Simulation summary

Task: estimate the r2SCAN meta-GGA result for a regular Si-O bond near the interface of monoclinic HfO2(001) on amorphous SiO2 (0.6 Å into the amorphous SiO2 from interface 1, total charge 0, reaction: Si-O + a free H atom → Si• + H-O) (remark: one path at one site in one model; the bonds that change differ from those named; not checked against measurements).
Answer: E_init relative to the isolated neutral site and a free H atom -0.07 eV, transition-state energy referenced to the bare neutral site and an isolated H atom 0.40 eV and E_FS relative to neutral site + free H atom -0.05 eV

Q: What does RPBE on r2SCAN+rVV10 geometries give for the Ru/o-Hf0.5Zr0.5O2/Ru stack in short circuit ((111)-oriented Pca2_1 film, (0001)-oriented metal) (6 cation planes thick, ordered alloy, hcp Ru strained to fit the film, abrupt single-domain model, polarization counted from cubic fluorite, with Mo in place of the metal of the electrode's first plane at its top interface, at the bottom electrode) (remark: the same calculation in r2SCAN+rVV10 missed its lab check; includes any change in the interface's bonding)?
A: The Δφ_Bn on switching P from pointing toward the electrode to pointing away from it is -0.26 eV.